Computed values

DFT (r2SCAN) predicts that Ge diffusion in fcc Au (bulk) (remark: this method missed its lab check) has a diffusion barrier of the Ge_AuV_Au pair of 0.35 eV.